Calculated properties

When a P-for-Hf substitution in HZO in #2 (chemically ordered alloy) is calculated with r2SCAN with HSE06 band edges (remark: such peaks were too low in GaN; this method missed its lab check on levels), the peak photon energy emitted if hole capture by the -1 charge state is radiative is 1.58 eV.